Computed values

| compound | symmetry | system | theory | energy to exchange two nearby atoms [eV] |
|---|---|---|---|---|
| IrIn2 | Fddd | In and Ir on each other's sites, charge: 0 | r²SCAN | 1.48 |